Computed values

With rev-vdW-DF2, we obtain for a 6-atom Cu cluster on the bare GaN(101̄0) surface (adsorption only, no surface reaction) (remark: the same calculation in r2SCAN+rVV10 missed its lab check) an energy of the heaped or upright form less the flat-lying form of 0.01 eV.